Computed values

Calculations on a neutral U monovacancy in U-Sn compound USn₃ in P4/mmm, #123 (32-atom cell) with DFT (PBEsol) (remark: doubtful) yield a net μ_spin per cell of 2.283 Bohr magnetons.
With DFT (PBEsol), we obtain for the (101̄1) surface plane of SrRu₂O₆ (strontium ruthenium oxide) in P6₃/mcm, #193 (4.1 Å film) an average nearest-neighbor distance of 1.863 Å, a slab thickness between the outermost nuclei of 3.707 Å and a min. internuclear distance of 1.735 Å.